Relaxed structures from a DFT study of an As vacancy near the interface of pseudomorphic Al0.25Ga0.75As on GaAs(001)

They can include metastable forms and reference structures, such as a clean host or a free molecule. Learned potentials proposed many of the starting structures, and made any amorphous part.

A periodic cell (Al12As95Ga84, charge -1), relaxed in r2SCAN:
191
Lattice="11.3359 0 0 0 11.3359 0 0 0 34.0223" pbc="T T T"
As 1.413 1.415 0.698
As 7.081 1.415 0.698
As 4.252 4.255 0.697
As 9.921 4.255 0.699
As 1.413 7.083 0.698
As 7.081 7.083 0.698
As 4.253 9.923 0.699
As 9.921 9.923 0.697
Ga 2.833 0.002 2.127
Ga 8.502 0.001 2.127
Ga -0.001 2.834 2.127
Ga 5.666 2.835 2.127
Ga 2.833 5.668 2.126
Ga 8.5 5.669 2.126
Ga 5.667 8.503 2.126
Ga 11.335 8.504 2.126
As 1.415 4.252 3.548
As 7.083 4.253 3.548
As 4.252 7.084 3.548
As 9.918 7.086 3.547
As 1.416 9.92 3.548
As 7.084 9.919 3.547
As 4.248 1.418 3.55
As 9.921 1.416 3.55
Ga 0.003 0 4.98
Ga 5.668 0 4.974
Ga 2.829 2.835 4.979
Ga 8.501 2.834 4.973
Ga 5.668 5.668 4.977
Ga 11.334 5.669 4.973
Ga 2.834 8.502 4.973
Ga 8.501 8.502 4.977
As 1.417 1.417 6.405
As 7.085 1.417 6.392
As 4.25 4.251 6.397
As 9.917 4.252 6.393
As 1.417 7.085 6.391
As 7.085 7.085 6.399
As 4.253 9.918 6.393
As 9.919 9.918 6.397
Ga 2.846 0 7.829
Ga 8.502 0.003 7.824
Ga 5.667 2.83 7.824
Ga 11.323 2.834 7.829
Ga 2.83 5.669 7.823
Ga 8.502 5.666 7.827
Ga 0.002 8.5 7.823
Ga 5.667 8.504 7.827
As 1.419 4.243 9.237
As 7.082 4.245 9.242
As 4.244 7.089 9.243
As 9.926 7.079 9.243
As 1.415 9.925 9.236
As 7.088 9.923 9.243
As 4.272 1.407 9.254
As 9.898 1.425 9.254
Ga 0.004 0.015 10.664
Ga 5.702 0.004 10.706
Ga 2.83 2.817 10.665
Ga 8.468 2.828 10.706
Ga 0.003 5.651 10.673
Ga 5.66 5.66 10.661
Ga 2.831 8.517 10.672
Ga 8.51 8.507 10.662
As 1.417 1.415 12.092
As 4.25 4.227 12.073
As 9.925 4.224 12.093
As 1.417 7.085 12.075
As 7.085 7.083 12.058
As 4.246 9.943 12.093
As 9.92 9.941 12.073
As 7.085 1.416 12.185
Ga 2.839 5.649 13.481
Ga 8.489 5.652 13.478
Ga 5.681 8.515 13.477
Ga 11.331 8.52 13.482
Ga 2.838 0.023 13.553
Ga 8.603 0.025 13.601
Ga 5.568 2.807 13.601
Ga 11.333 2.809 13.553
As 7.108 4.207 14.902
As 1.4 4.28 14.91
As 4.294 7.041 14.86
As 9.874 7.128 14.859
As 1.437 9.888 14.911
As 7.062 9.959 14.901
As 10.125 1.332 15.1
As 4.045 1.501 15.099
Ga 11.299 5.726 16.249
Ga 5.61 0.04 16.302
Ga 8.561 2.792 16.307
Ga 5.692 5.639 16.298
Ga 2.872 8.442 16.254
Ga 8.478 8.529 16.299
Ga 2.438 2.92 16.724
Ga 0.394 11.248 16.72
As 7.084 1.413 17.708
As 4.249 4.282 17.72
As 9.954 4.269 17.671
As 1.415 7.081 17.701
As 7.082 7.084 17.7
As 4.218 9.905 17.671
As 9.925 9.886 17.718
Ga 0.447 2.917 18.69
Ga 2.386 11.251 18.692
Ga 8.57 0.037 19.108
Ga 5.604 2.793 19.108
Ga 8.493 5.632 19.109
Ga 2.883 5.723 19.137
Ga 11.288 8.444 19.136
Ga 5.676 8.539 19.11
As 4.035 1.317 20.308
As 10.131 1.516 20.309
As 7.071 4.207 20.505
As 1.453 4.279 20.502
As 9.875 7.046 20.549
As 4.29 7.128 20.548
As 1.382 9.885 20.502
As 7.102 9.962 20.506
Al 5.569 0.028 21.805
Ga 8.604 2.811 21.815
Al 11.327 0.03 21.854
Ga 2.846 2.801 21.863
Al 11.331 5.648 21.917
Al 5.686 5.654 21.924
Ga 2.841 8.525 21.93
Ga 8.483 8.518 21.935
As 7.081 1.414 23.224
As 1.411 1.414 23.32
As 4.25 4.232 23.314
As 9.926 4.235 23.337
As 1.413 7.083 23.329
As 9.925 9.948 23.315
As 4.255 9.95 23.335
As 7.08 7.083 23.351
Ga 2.828 0.017 24.749
Ga 8.467 0.005 24.706
Ga 0.004 2.82 24.75
Ga 5.701 2.83 24.704
Ga 2.832 5.655 24.737
Ga 0 8.517 24.737
Ga 8.508 5.663 24.751
Ga 5.66 8.511 24.751
As 4.27 1.428 26.16
As 9.895 1.41 26.16
As 1.417 4.246 26.177
As 7.086 4.246 26.171
As 4.242 7.084 26.17
As 9.924 7.093 26.171
As 1.417 9.925 26.177
As 7.083 9.925 26.172
Al 5.666 0.005 27.587
Al 11.322 0.002 27.58
Ga 2.847 2.836 27.59
Ga 8.501 2.832 27.596
Al 0.003 5.671 27.587
Al 5.666 5.668 27.582
Ga 2.829 8.502 27.597
Ga 8.502 8.506 27.593
As 1.412 1.415 29.008
As 7.08 1.415 29.022
As 4.256 4.258 29.022
As 9.922 4.257 29.017
As 1.412 7.083 29.023
As 7.08 7.083 29.015
As 4.253 9.924 29.017
As 9.92 9.924 29.021
Ga 2.829 0.001 30.438
Ga 8.5 0.002 30.445
Ga 0.002 2.836 30.438
Ga 5.668 2.836 30.445
Ga 2.834 5.67 30.445
Ga 8.5 5.67 30.44
Ga 5.667 8.504 30.441
Ga 11.334 8.504 30.445
As 4.247 1.418 31.87
As 9.919 1.421 31.87
As 1.417 4.251 31.872
As 7.085 4.253 31.872
As 4.25 7.088 31.872
As 9.916 7.086 31.872
As 1.416 9.92 31.872
As 7.084 9.919 31.872
Al -0.001 0.002 33.291
Al 5.665 0.002 33.291
Ga 2.832 2.835 33.299
Ga 8.502 2.836 33.299
Al 5.667 5.67 33.292
Al 11.334 5.669 33.291
Ga 2.833 8.504 33.299
Ga 8.5 8.503 33.299

A periodic cell (Al12As95Ga84, charge -1), relaxed in r2SCAN:
191
Lattice="11.3359 0 0 0 11.3359 0 0 0 34.0223" pbc="T T T"
As 1.416 1.412 0.698
As 7.084 1.412 0.698
As 4.256 4.252 0.699
As 9.923 4.251 0.698
As 1.416 7.081 0.697
As 7.084 7.08 0.698
As 4.255 9.92 0.697
As 9.923 9.919 0.698
Ga 0.003 2.828 2.12
Ga 5.671 2.829 2.12
Ga 2.837 5.664 2.12
Ga 8.505 5.663 2.12
Ga 0.003 8.496 2.12
Ga 5.671 8.497 2.12
Ga 2.837 11.331 2.12
Ga 8.505 11.331 2.121
As 4.26 1.405 3.539
As 9.93 1.404 3.542
As 1.426 4.24 3.54
As 7.094 4.24 3.54
As 4.261 7.073 3.541
As 9.928 7.073 3.54
As 1.426 9.907 3.538
As 7.093 9.908 3.54
Ga 2.845 2.82 4.962
Ga 8.513 2.82 4.961
Ga 0.01 5.653 4.961
Ga 5.68 5.654 4.962
Ga 2.845 8.489 4.961
Ga 8.512 8.488 4.961
Ga 0.013 11.319 4.962
Ga 5.678 11.323 4.961
As 1.437 1.392 6.38
As 7.101 1.398 6.378
As 4.269 4.23 6.379
As 9.936 4.23 6.38
As 1.433 7.064 6.377
As 7.103 7.065 6.38
As 4.268 9.899 6.379
As 9.936 9.897 6.38
Ga 0.017 2.804 7.799
Ga 5.687 2.812 7.803
Ga 2.852 5.645 7.799
Ga 8.522 5.646 7.805
Ga 0.017 8.475 7.804
Ga 5.687 8.482 7.802
Ga 2.859 11.314 7.809
Ga 8.519 11.314 7.8
As 4.289 1.385 9.227
As 9.936 1.389 9.219
As 1.445 4.212 9.209
As 7.11 4.222 9.22
As 4.274 7.058 9.214
As 9.945 7.052 9.225
As 1.438 9.89 9.216
As 7.112 9.891 9.218
Ga 2.863 2.8 10.64
Ga 0.026 5.613 10.638
Ga 5.697 5.644 10.639
Ga 2.86 8.475 10.638
Ga 8.529 8.477 10.646
Ga 0.015 11.299 10.642
Ga 8.524 2.804 10.653
Ga 5.716 11.308 10.66
As 1.436 1.387 12.044
As 1.443 7.035 12.034
As 7.153 1.369 12.095
As 4.291 4.212 12.052
As 9.949 4.205 12.073
As 7.115 7.053 12.055
As 4.281 9.891 12.05
As 9.945 9.884 12.066
Ga 0 2.746 13.503
Ga 5.726 2.807 13.479
Ga 8.528 5.631 13.486
Ga 2.885 5.654 13.459
Ga 0.024 8.441 13.466
Ga 5.704 8.479 13.475
Ga 2.819 11.277 13.461
Ga 8.609 11.316 13.567
As 4.28 1.347 14.872
As 1.398 4.25 14.868
As 7.154 4.189 14.917
As 4.301 7.043 14.886
As 9.936 7.046 14.899
As 1.447 9.828 14.852
As 7.103 9.903 14.892
As 10.092 1.311 15.04
Ga 3.101 3.067 16.08
Ga 8.605 2.774 16.348
Ga 5.731 5.647 16.301
Ga 2.917 8.509 16.299
Ga 8.506 8.476 16.309
Ga 0.002 5.649 16.365
Ga 5.663 11.26 16.365
Ga 0.344 11.247 16.555
As 7.083 1.409 17.713
As 1.415 7.124 17.704
As 7.089 7.075 17.731
As 9.908 9.906 17.69
As 10.062 4.125 17.792
As 4.281 4.277 17.771
As 4.076 10.073 17.763
Ga 1.825 0.533 18.626
Ga 8.514 0 19.122
Ga 8.538 5.605 19.121
Ga 2.788 5.712 19.142
Ga 11.279 8.511 19.142
Ga 5.592 8.595 19.062
Ga 0.325 2.642 19.19
Ga 5.623 2.748 19.185
As 4.022 1.34 20.364
As 1.344 10.059 20.413
As 9.905 1.456 20.537
As 7.045 4.254 20.524
As 4.234 7.143 20.512
As 9.874 7.083 20.549
As 7.042 9.952 20.52
As 1.426 4.314 20.608
Al 5.555 0.08 21.836
Al 11.277 0.01 21.942
Ga 2.883 2.843 21.92
Ga 8.47 2.857 21.946
Al 5.64 5.703 21.927
Ga 8.452 8.53 21.939
Ga 2.801 8.629 21.85
Al 11.311 5.714 21.97
As 1.392 1.446 23.337
As 7.017 1.43 23.324
As 1.4 7.178 23.324
As 4.227 9.977 23.332
As 4.244 4.288 23.366
As 9.897 4.276 23.369
As 7.051 7.104 23.364
As 9.875 9.939 23.372
Ga 2.809 5.725 24.74
Ga 2.799 0.037 24.758
Ga 8.446 0.029 24.755
Ga 11.321 2.848 24.766
Ga 5.653 2.863 24.771
Ga 8.479 5.69 24.778
Ga 5.628 8.538 24.753
Ga 11.31 8.54 24.778
As 4.228 1.443 26.193
As 9.887 1.436 26.187
As 1.399 4.288 26.179
As 7.069 4.27 26.207
As 4.226 7.117 26.193
As 9.9 7.109 26.201
As 7.051 9.941 26.195
As 1.398 9.951 26.202
Al 5.642 0.024 27.607
Al 11.31 0.026 27.604
Ga 2.814 2.866 27.602
Ga 8.488 2.852 27.618
Al 5.646 5.692 27.602
Al 11.319 5.687 27.605
Ga 2.812 8.528 27.615
Ga 8.478 8.525 27.61
As 1.397 1.437 29.028
As 7.067 1.427 29.036
As 4.24 4.273 29.034
As 9.912 4.269 29.037
As 1.399 7.097 29.036
As 7.066 7.098 29.034
As 4.238 9.94 29.038
As 9.906 9.939 29.034
Ga 2.817 0.019 30.45
Ga 8.488 0.013 30.454
Ga 5.655 2.848 30.451
Ga 11.326 2.848 30.455
Ga 2.821 5.682 30.454
Ga 8.489 5.681 30.451
Ga 5.655 8.516 30.454
Ga 11.322 8.515 30.452
As 4.243 1.426 31.879
As 9.912 1.424 31.88
As 1.412 4.258 31.882
As 7.079 4.258 31.879
As 4.244 7.093 31.881
As 9.911 7.092 31.88
As 1.409 9.927 31.878
As 7.079 9.925 31.882
Al 5.662 0.005 33.294
Al 11.33 0.005 33.294
Ga 2.83 2.839 33.302
Ga 8.497 2.838 33.3
Al 5.663 5.673 33.294
Al 11.331 5.673 33.294
Ga 2.828 8.508 33.299
Ga 8.497 8.506 33.301

A periodic cell (Al12As95Ga84, charge -1), relaxed in r2SCAN:
191
Lattice="11.3359 0 0 0 11.3359 0 0 0 34.0223" pbc="T T T"
As 1.413 1.412 0.699
As 7.082 1.412 0.699
As 4.253 4.251 0.698
As 9.92 4.252 0.697
As 1.413 7.081 0.7
As 7.081 7.08 0.698
As 4.253 9.919 0.697
As 9.921 9.92 0.699
Ga 2.842 0.005 2.123
Ga 8.511 0.006 2.126
Ga 0.007 2.84 2.123
Ga 5.676 2.84 2.124
Ga 2.842 5.674 2.124
Ga 8.509 5.673 2.124
Ga 0.008 8.509 2.126
Ga 5.675 8.507 2.123
As 4.263 1.422 3.539
As 9.933 1.425 3.544
As 1.427 4.259 3.539
As 7.095 4.259 3.542
As 4.263 7.091 3.542
As 9.93 7.091 3.539
As 1.43 9.929 3.544
As 7.095 9.925 3.539
Ga 0.026 0.019 4.972
Ga 5.688 0.013 4.964
Ga 2.853 2.848 4.96
Ga 8.521 2.849 4.968
Ga 0.018 5.683 4.964
Ga 5.687 5.682 4.969
Ga 2.855 8.516 4.967
Ga 8.521 8.516 4.963
As 1.448 1.441 6.389
As 7.108 1.43 6.38
As 4.27 4.262 6.378
As 9.942 4.27 6.382
As 1.438 7.1 6.379
As 7.108 7.101 6.383
As 4.277 9.935 6.382
As 9.944 9.934 6.375
Ga 2.876 0.027 7.813
Ga 8.54 0.022 7.802
Ga 0.033 2.868 7.814
Ga 5.693 2.851 7.804
Ga 2.859 5.686 7.804
Ga 8.534 5.693 7.812
Ga 0.03 8.527 7.805
Ga 5.701 8.527 7.811
As 4.302 1.433 9.239
As 9.959 1.439 9.214
As 1.446 4.29 9.238
As 7.113 4.268 9.21
As 4.277 7.106 9.211
As 9.953 7.116 9.226
As 7.135 9.941 9.22
As 1.446 9.952 9.211
Ga 2.861 2.85 10.648
Ga 8.54 2.859 10.634
Ga 5.702 5.691 10.631
Ga 2.868 8.538 10.628
Ga 0.048 0.038 10.653
Ga 5.754 0.029 10.669
Ga 0.039 5.727 10.676
Ga 8.553 8.539 10.666
As 4.289 4.275 12.037
As 9.942 4.282 12.043
As 7.124 7.104 12.047
As 4.316 9.927 12.028
As 1.452 1.446 12.073
As 7.196 1.431 12.095
As 1.442 7.188 12.086
As 9.968 9.971 12.082
Ga 2.916 0.002 13.448
Ga 5.727 2.854 13.445
Ga 2.868 5.717 13.432
Ga 11.318 2.859 13.492
Ga 8.54 5.7 13.479
Ga 5.724 8.523 13.477
Ga 8.652 0.059 13.602
Ga 0.045 8.629 13.574
As 4.305 1.451 14.831
As 1.437 4.316 14.804
As 7.126 4.255 14.879
As 4.295 7.082 14.863
As 9.932 7.139 14.9
As 7.138 9.936 14.896
As 1.51 10.073 14.994
As 10.163 1.396 15.078
Ga 2.571 2.622 16.187
Ga 5.664 0.002 16.263
Ga 8.532 2.774 16.255
Ga 5.621 5.59 16.295
Ga 0.052 5.707 16.252
Ga 2.885 8.508 16.264
Ga 8.558 8.563 16.374
Ga 1.012 0.619 16.698
As 4.111 4.115 17.602
As 9.909 4.272 17.648
As 10.077 10.055 17.593
As 7.075 1.404 17.694
As 1.41 7.123 17.697
As 7.053 7.065 17.673
As 4.234 9.936 17.705
Ga 2.426 11.268 18.856
Ga 2.822 5.639 19.024
Ga 8.504 11.234 19.013
Ga 5.554 2.769 19.062
Ga 8.435 5.649 19.118
Ga 5.64 8.484 19.104
Ga 11.226 8.514 19.079
Ga 11.077 3.007 19.325
As 4.049 1.309 20.366
As 9.844 1.337 20.539
As 1.424 4.243 20.527
As 7.009 4.187 20.491
As 4.215 7.043 20.505
As 9.867 7.051 20.525
As 7.057 9.904 20.514
As 1.35 9.834 20.552
Al 5.544 11.311 21.833
Ga 2.817 2.753 21.91
Ga 8.42 2.801 21.943
Al 5.63 5.629 21.916
Al 11.282 5.646 21.936
Ga 2.794 8.449 21.934
Ga 8.453 8.477 21.935
Al 11.316 11.284 21.945
As 6.984 1.359 23.316
As 4.211 4.211 23.337
As 9.872 4.215 23.349
As 4.213 9.889 23.338
As 1.375 1.385 23.36
As 1.375 7.038 23.366
As 7.038 7.048 23.351
As 9.874 9.892 23.362
Ga 5.626 2.803 24.761
Ga 11.294 2.802 24.772
Ga 2.796 5.62 24.769
Ga 8.463 5.642 24.769
Ga 5.629 8.476 24.761
Ga 11.297 8.474 24.773
Ga 2.801 11.302 24.765
Ga 8.435 11.305 24.751
As 4.215 1.389 26.196
As 9.865 1.386 26.183
As 1.38 4.215 26.202
As 7.049 4.219 26.191
As 4.214 7.055 26.188
As 9.883 7.057 26.198
As 1.386 9.891 26.196
As 7.044 9.888 26.198
Ga 2.805 2.807 27.62
Ga 8.472 2.813 27.615
Al 5.64 5.647 27.602
Al 11.309 5.646 27.61
Ga 2.808 8.477 27.615
Ga 8.473 8.481 27.617
Al 5.638 11.315 27.609
Al 11.3 11.315 27.598
As 1.383 1.389 29.033
As 7.056 1.393 29.036
As 4.23 4.235 29.033
As 9.897 4.234 29.035
As 1.39 7.061 29.036
As 7.056 7.06 29.034
As 4.229 9.901 29.035
As 9.898 9.903 29.034
Ga 5.651 2.822 30.456
Ga 11.318 2.821 30.456
Ga 2.818 5.654 30.456
Ga 8.485 5.655 30.456
Ga 5.651 8.489 30.456
Ga 11.319 8.49 30.456
Ga 2.814 11.32 30.455
Ga 8.485 11.323 30.456
As 4.235 1.405 31.878
As 9.905 1.406 31.881
As 1.404 4.239 31.88
As 7.072 4.239 31.88
As 4.237 7.074 31.88
As 9.905 7.074 31.88
As 1.404 9.906 31.882
As 7.073 9.906 31.88
Ga 2.829 2.83 33.305
Ga 8.497 2.83 33.305
Al 5.664 5.664 33.297
Al 11.332 5.665 33.297
Ga 2.829 8.498 33.305
Ga 8.498 8.498 33.306
Al 5.664 11.333 33.296
Al 11.331 11.333 33.298

A periodic cell (Al12As95Ga84, charge -1), relaxed in r2SCAN:
191
Lattice="11.3359 0 0 0 11.3359 0 0 0 34.0223" pbc="T T T"
As 1.408 1.421 0.699
As 7.075 1.421 0.699
As 4.248 4.26 0.698
As 9.915 4.26 0.699
As 1.408 7.09 0.699
As 7.076 7.089 0.699
As 4.247 9.929 0.7
As 9.915 9.928 0.698
Ga 2.826 0.01 2.127
Ga 8.494 0.009 2.124
Ga 5.659 2.843 2.126
Ga 11.328 2.843 2.125
Ga 2.827 5.677 2.123
Ga 8.494 5.677 2.125
Ga 5.66 8.511 2.124
Ga 11.328 8.512 2.126
As 4.236 1.433 3.546
As 9.905 1.432 3.542
As 1.403 4.268 3.542
As 7.07 4.267 3.545
As 4.238 7.099 3.543
As 9.905 7.1 3.544
As 1.402 9.936 3.546
As 7.071 9.934 3.543
Ga 5.653 0.017 4.968
Ga 11.319 0.021 4.971
Ga 2.816 2.854 4.97
Ga 8.487 2.851 4.967
Ga 5.653 5.687 4.97
Ga 11.322 5.686 4.967
Ga 2.82 8.519 4.967
Ga 8.486 8.52 4.969
As 1.39 1.448 6.39
As 7.065 1.44 6.384
As 4.229 4.277 6.387
As 9.898 4.275 6.382
As 1.397 7.109 6.384
As 7.064 7.11 6.388
As 4.231 9.942 6.384
As 9.896 9.944 6.387
Ga 2.811 0.028 7.805
Ga 8.478 0.027 7.816
Ga 5.644 2.858 7.809
Ga 11.306 2.868 7.822
Ga 2.811 5.696 7.816
Ga 8.482 5.692 7.81
Ga 5.645 8.529 7.816
Ga 11.316 8.53 7.809
As 4.221 1.447 9.222
As 9.882 1.451 9.235
As 1.388 4.292 9.236
As 7.059 4.279 9.221
As 4.22 7.122 9.234
As 9.895 7.116 9.222
As 1.391 9.956 9.22
As 7.053 9.954 9.235
Ga 5.64 5.694 10.645
Ga 8.481 8.535 10.647
Ga 5.628 0.037 10.664
Ga 11.314 0.041 10.652
Ga 2.799 2.86 10.652
Ga 8.453 2.862 10.669
Ga 11.313 5.723 10.67
Ga 2.803 8.551 10.661
As 7.052 7.122 12.05
As 1.395 1.444 12.075
As 7.016 1.458 12.096
As 4.216 4.282 12.056
As 9.897 4.278 12.056
As 1.381 7.166 12.092
As 4.199 9.977 12.091
As 9.893 9.962 12.057
Ga 8.475 0.037 13.476
Ga 5.558 2.853 13.545
Ga 11.311 2.866 13.495
Ga 2.804 5.708 13.467
Ga 8.475 5.7 13.459
Ga 5.633 8.544 13.472
Ga 11.322 8.621 13.546
Ga 2.789 0.05 13.566
As 9.905 1.422 14.89
As 1.419 4.283 14.876
As 7.043 4.287 14.863
As 4.219 7.128 14.883
As 9.884 7.137 14.859
As 7.048 9.958 14.886
As 4.096 1.512 15.043
As 1.329 10.08 15.046
Ga 8.488 2.873 16.245
Ga 11.296 5.689 16.235
Ga 5.649 0.08 16.29
Ga 5.657 5.707 16.289
Ga 2.758 8.522 16.29
Ga 8.47 8.521 16.293
Ga 11.286 0.255 16.644
Ga 2.592 2.907 16.622
As 10.041 4.138 17.638
As 7.129 1.412 17.705
As 4.287 4.307 17.715
As 1.418 7.041 17.699
As 7.142 7.031 17.702
As 4.296 9.877 17.668
As 9.873 9.893 17.716
Ga 0.523 2.36 18.155
Ga 5.715 2.855 19.065
Ga 8.608 5.562 19.096
Ga 5.726 8.443 19.135
Ga 11.316 8.456 19.064
Ga 8.552 0.001 19.177
Ga 2.828 5.62 19.17
Ga 3.091 11.073 19.363
As 10.11 1.481 20.334
As 1.355 4.044 20.324
As 4.295 1.452 20.542
As 7.142 4.21 20.532
As 9.955 7.034 20.53
As 4.267 7.065 20.541
As 1.385 9.863 20.546
As 7.103 9.895 20.544
Ga 8.633 2.755 21.847
Al 0.069 5.532 21.828
Al 11.303 0.039 21.888
Ga 2.786 2.864 21.903
Al 5.705 5.636 21.926
Ga 8.53 8.463 21.939
Ga 2.861 8.458 21.972
Al 5.702 11.311 21.954
As 1.429 1.389 23.342
As 7.147 1.404 23.322
As 4.273 4.222 23.335
As 9.959 4.22 23.328
As 1.417 7.004 23.317
As 9.953 9.901 23.336
As 7.103 7.054 23.358
As 4.266 9.911 23.37
Ga 5.703 2.808 24.741
Ga 0.021 8.458 24.739
Ga 0.021 2.809 24.758
Ga 2.861 5.639 24.758
Ga 8.536 5.631 24.75
Ga 5.688 8.479 24.773
Ga 2.839 11.326 24.774
Ga 8.526 11.306 24.757
As 4.274 1.404 26.185
As 9.934 1.397 26.189
As 1.437 4.229 26.19
As 7.106 4.229 26.183
As 4.263 7.065 26.192
As 9.936 7.062 26.185
As 1.427 9.886 26.182
As 7.104 9.902 26.193
Ga 2.855 2.82 27.609
Ga 8.516 2.814 27.608
Al 5.686 5.648 27.598
Al 0.018 5.65 27.6
Ga 2.846 8.485 27.612
Ga 8.519 8.482 27.608
Al 0.012 11.312 27.597
Al 5.682 11.321 27.602
As 1.424 1.399 29.024
As 7.09 1.403 29.033
As 4.266 4.246 29.032
As 9.932 4.243 29.028
As 1.421 7.07 29.033
As 7.091 7.069 29.029
As 4.263 9.912 29.03
As 9.931 9.91 29.032
Ga 0.009 2.822 30.448
Ga 5.676 2.826 30.454
Ga 2.842 5.66 30.453
Ga 8.51 5.658 30.451
Ga 0.007 8.493 30.454
Ga 5.675 8.493 30.451
Ga 2.841 11.328 30.451
Ga 8.509 11.326 30.453
As 4.251 1.415 31.878
As 9.92 1.415 31.878
As 1.419 4.246 31.877
As 7.088 4.248 31.879
As 4.252 7.084 31.879
As 9.919 7.082 31.879
As 1.419 9.916 31.878
As 7.086 9.915 31.879
Al 0 0 33.295
Al 5.667 0 33.296
Ga 2.834 2.834 33.303
Ga 8.503 2.834 33.303
Al 0.001 5.667 33.295
Al 5.669 5.668 33.296
Ga 2.834 8.503 33.304
Ga 8.502 8.501 33.303

A periodic cell (Al12As95Ga84, net moment 1 μB), relaxed in r2SCAN:
191
Lattice="11.3359 0 0 0 11.3359 0 0 0 34.0223" pbc="T T T"
As 1.412 1.413 0.698
As 7.08 1.413 0.698
As 4.251 4.252 0.699
As 9.919 4.251 0.698
As 1.412 7.08 0.698
As 7.08 7.081 0.699
As 4.251 9.92 0.698
As 9.919 9.919 0.699
Ga 5.665 2.832 2.119
Ga 11.333 2.831 2.118
Ga 2.831 5.666 2.119
Ga 8.499 5.666 2.118
Ga 5.665 8.5 2.118
Ga 11.333 8.499 2.118
Ga 2.831 11.334 2.118
Ga 8.498 11.334 2.118
As 4.248 1.414 3.537
As 9.916 1.414 3.536
As 1.414 4.248 3.537
As 7.082 4.249 3.537
As 4.249 7.083 3.537
As 9.917 7.081 3.537
As 1.413 9.916 3.536
As 7.081 9.917 3.537
Ga 2.83 2.831 4.954
Ga 8.499 2.831 4.954
Ga 5.666 5.666 4.954
Ga 11.333 5.664 4.954
Ga 2.831 8.499 4.954
Ga 8.499 8.499 4.954
Ga 5.664 11.333 4.954
Ga 11.332 11.332 4.953
As 1.412 1.412 6.372
As 7.081 1.414 6.371
As 4.248 4.248 6.371
As 9.917 4.247 6.373
As 1.414 7.081 6.371
As 7.082 7.082 6.373
As 4.247 9.916 6.374
As 9.915 9.915 6.373
Ga 5.665 2.832 7.788
Ga 11.332 2.828 7.791
Ga 2.832 5.665 7.788
Ga 8.501 5.665 7.79
Ga 5.665 8.501 7.79
Ga 11.332 8.496 7.789
Ga 2.828 11.332 7.792
Ga 8.496 11.332 7.789
As 4.247 1.416 9.207
As 9.912 1.411 9.21
As 1.416 4.247 9.206
As 7.082 4.248 9.208
As 4.248 7.082 9.208
As 9.917 7.081 9.21
As 1.412 9.912 9.21
As 7.081 9.916 9.21
Ga 5.662 -0.001 10.625
Ga 2.833 2.833 10.624
Ga 8.497 2.832 10.627
Ga -0.001 5.661 10.625
Ga 5.671 5.671 10.624
Ga 2.832 8.497 10.627
Ga 8.5 8.5 10.628
Ga 11.322 11.322 10.627
As 1.411 1.411 12.03
As 7.085 1.408 12.047
As 9.916 4.248 12.044
As 4.254 4.253 12.043
As 1.409 7.083 12.046
As 7.084 7.084 12.048
As 4.249 9.916 12.044
As 9.909 9.909 12.056
Ga 11.306 2.792 13.449
Ga 2.793 11.306 13.448
Ga 5.69 2.849 13.454
Ga 2.85 5.689 13.454
Ga 8.504 5.668 13.466
Ga 5.668 8.504 13.466
Ga 11.33 8.501 13.483
Ga 8.503 11.33 13.485
As 4.26 1.375 14.852
As 9.937 1.391 14.902
As 7.102 4.248 14.895
As 1.375 4.26 14.852
As 4.248 7.101 14.895
As 9.918 7.069 14.896
As 1.392 9.933 14.899
As 7.07 9.918 14.896
Ga 3.063 3.063 16.074
Ga 8.544 2.829 16.304
Ga 5.697 5.697 16.288
Ga 11.321 5.653 16.341
Ga 2.831 8.544 16.303
Ga 8.505 8.505 16.303
Ga 5.652 11.319 16.341
Ga 0.113 0.107 16.423
As 7.097 1.413 17.706
As 4.278 4.279 17.748
As 1.413 7.1 17.706
As 7.089 7.09 17.73
As 9.932 9.934 17.688
As 10.066 4.098 17.754
As 4.095 10.068 17.754
Ga 2.472 0.356 19.035
Ga 0.34 2.488 19.053
Ga 5.678 2.797 19.143
Ga 8.565 5.603 19.113
Ga 2.798 5.681 19.141
Ga 11.319 8.52 19.122
Ga 5.601 8.567 19.111
Ga 8.517 11.319 19.121
As 4.198 1.42 20.516
As 9.96 1.399 20.509
As 1.424 4.204 20.521
As 7.095 4.245 20.528
As 4.243 7.097 20.528
As 9.92 7.077 20.53
As 7.074 9.921 20.53
As 1.4 9.968 20.503
Al 5.642 0.005 21.924
Ga 8.532 2.831 21.931
Al 0.003 5.646 21.925
Al 5.674 5.676 21.939
Ga 2.828 8.537 21.927
Ga 2.864 2.862 21.977
Ga 8.491 8.493 21.95
Al 11.313 11.313 21.964
As 7.084 1.412 23.338
As 1.411 7.088 23.337
As 1.414 1.416 23.358
As 4.273 4.274 23.384
As 9.929 4.25 23.364
As 7.079 7.08 23.37
As 4.248 9.931 23.364
As 9.905 9.906 23.381
Ga 2.825 0.007 24.784
Ga 0.006 2.827 24.785
Ga 5.684 2.834 24.781
Ga 2.833 5.686 24.78
Ga 8.504 5.663 24.784
Ga 5.661 8.506 24.784
Ga 11.333 8.49 24.783
Ga 8.488 11.334 24.782
As 4.254 1.421 26.199
As 9.913 1.416 26.202
As 7.091 4.248 26.21
As 1.419 4.256 26.199
As 4.246 7.093 26.209
As 9.917 7.08 26.208
As 1.415 9.914 26.202
As 7.078 9.918 26.208
Al 5.663 0.002 27.619
Ga 2.836 2.838 27.621
Ga 8.505 2.831 27.632
Al 0 5.664 27.619
Al 5.666 5.668 27.616
Ga 2.83 8.506 27.631
Ga 8.499 8.501 27.627
Al 11.332 11.333 27.613
As 1.412 1.413 29.035
As 7.079 1.412 29.043
As 4.254 4.255 29.041
As 9.924 4.253 29.045
As 1.411 7.081 29.043
As 7.079 7.08 29.041
As 4.252 9.925 29.045
As 9.92 9.922 29.041
Ga 2.829 0.002 30.461
Ga 0.001 2.831 30.462
Ga 5.666 2.833 30.462
Ga 2.832 5.667 30.462
Ga 8.5 5.667 30.462
Ga 5.666 8.501 30.462
Ga 11.333 8.501 30.462
Ga 8.5 11.334 30.462
As 4.247 1.418 31.883
As 9.917 1.416 31.883
As 1.417 4.248 31.883
As 7.084 4.249 31.884
As 4.248 7.085 31.884
As 9.916 7.084 31.884
As 1.415 9.918 31.883
As 7.083 9.917 31.884
Ga 2.832 2.833 33.306
Ga 8.5 2.832 33.304
Al 5.666 5.667 33.297
Al 11.334 5.666 33.297
Ga 2.831 8.501 33.304
Ga 8.499 8.5 33.305
Al 5.665 11.335 33.297
Al 11.333 11.334 33.298
